- Ti4CoAl3 in Cm, No. 8: PET-OMat-S (machine-learned potential) atomic volume 16 Å³ per atom
- CsRbK2Cl4 in P2/m, No. 10: GGA-PBEsol static relative permittivity 6
- PdS2Br6 in P-1, No. 2, under 8 GPa pressure: HSE calculated bandgap energy 1.4 eV
- TaMo3 in Immm, No. 71, +2% axial strain in the [001] direction: EAM (force field) ΔE vs. the undeformed cell 5.525 meV per atom, longitudinal stress in uniaxial tension (+) or compression (−) 5.528 GPa
- VWS3Se in P3m1, No. 156, under 8 GPa pressure: PBEsol+DMFT largest local d moment surviving at long times in the paramagnet 0.441 μ_B, largest instantaneous d-shell moment m_inst 1.806 μ_B, effective mass enhancement 1.413
- ScAuPb5 in P4/mmm: HSE atomic volume 28 Å³ per atom
- BeCN2 in I-42d, No. 122, +1.5% equibiaxial strain in (001), other strain components zero: GLLB-SC (remark: doubtful: the differences between the cells may be largely numerical noise or rounding) average electron effective mass 0.96 mₑ
- BaAg2SiTe3Se in Cmm2, No. 35: HSE formation energy per atom -0.7 eV/atom
- C16H6Cl2N4 in P2_1/c, No. 14, under 4 GPa pressure: rVV10 average electron effective mass 1.60 mₑ
- A15 Ti3Ir, +2% axial strain in the [001] direction: HSE density of electronic states g(E) within roughly 0.2 eV on either side of the Fermi level 0.766 states/eV per atom, ΔE vs. the undeformed cell -1.214 meV per atom, longitudinal stress in uniaxial tension (+) or compression (−) -0.355 GPa
- IBr3 in P-1, No. 2, under 2 GPa pressure: HSE06+D3 maximum first-shell bond length around iodine 2.892 Å, change in cell volume -17.91 %
- arsenopyrite-type iridium dinitride, +1% axial strain in the [010] direction: HSE12s calculated lowest direct band-gap energy E_dir 1.775 eV
- AgCo4 in I4/m, No. 87, biaxially strained by -3% in the (001) plane: PET-OMat-S (machine-learned potential) ΔE vs. the undeformed cell 12.41 meV per atom, direction-averaged in-plane stress σ_ip (positive for tension) -5.960 GPa
- RhCu5 in Cmmm, No. 65: GGA-PBEsol (remark: without LO-TO splitting) ω_max(Γ) 262 cm^-1
- HfPd4Zn in F-43m, No. 216: DFT-LDA calculated bandgap energy 0.0 eV
- CaSn2ZnO4 in Imm2, No. 44: vdW-DF-cx (remark: doubtful: it relaxed to a cell whose proportions differ from the given one's by over 8%) calculated bandgap energy 1.1 eV
- AlB5N5As in P-6m2, No. 187: rev-vdW-DF2 formation energy per atom 1.3 eV/atom
- tetragonal rutile vanadium(IV) oxide: r²SCAN+D3(BJ) magnetic moment per atom 0.3 μB per atom
- W2AlInS8 in C2/m, No. 12, ordered C2/m structure with 100% unlike-atom pairs: GGA-PBEsol energy difference ΔE with respect to the Cm ordered configuration 1.417 meV per atom
- Sr2LiO2I in R-3m, No. 166: GGA-PBEsol bulk modulus B_0 49 GPa
- Co3BSbO7 in Cm, No. 8: r²SCAN magnetic moment per atom 0.0 μB per atom
- stannite Cu2HgSnS4: PBEsol+D3(BJ) (remark: doubtful: it includes the strain energy of another functional's geometry) formation energy per atom -0.4 eV/atom
- Mn2Ti2CSi2 in I4/mmm, No. 139, at the lattice parameters of Mn2Zr2CSi2: r²SCAN density of electronic states g(E) within roughly 0.2 eV on either side of the Fermi level 0.440 states/eV per atom, spin polarization P close to the Fermi level 27.08 %, largest local spin magnetic moment μ_spin 2.713 μ_B
- UAs2 in Pnma, +2.4% biaxial strain in the (100) plane: GGA-PBEsol magnetic moment per atom 0.7 μB per atom
- Ag2Al in Pmmn, No. 59, -1.5% equibiaxial strain in (001), other strain components zero: r²SCAN density of electronic states g(E) within roughly 0.2 eV on either side of the Fermi level 0.292 states/eV per atom, ΔE vs. the undeformed cell 5.555 meV per atom, direction-averaged in-plane stress σ_ip (positive for tension) -3.811 GPa
- Pd7Al in I4/mmm, No. 139, at the lattice parameters of Ag7Al: GGA-PBEsol density of electronic states g(E) within roughly 0.2 eV on either side of the Fermi level 1.322 states/eV per atom
- Li3YAs2 in P-3m1, on the lattice of Li3AcAs2: HSE calculated bandgap energy 0.9 eV
- Al6N5Sb in R3, No. 146: GGA-PBEsol average electron effective mass 0.21 mₑ
- MgHg2S2Se in Cmc2_1, No. 36: HSE formation energy per atom -0.6 eV/atom
- MgCd2Te3 in Cc, No. 9, +1% axial strain in the [010] direction: GGA-PBEsol hole eff. mass (directional harmonic avg.) 0.246 mₑ, ΔE vs. the undeformed cell 0.351 meV per atom, longitudinal stress in uniaxial tension (+) or compression (−) 0.372 GPa
- NbIr2 in C2/m, No. 12, at the lattice parameters of CrIr2: GGA-PBEsol bulk modulus B_0 552 GPa
- magnesium dicarbide in P4_2/mnm, No. 136, +1.6% equibiaxial strain in (001), other strain components zero: GGA-PBEsol calculated lowest direct band-gap energy E_dir 2.841 eV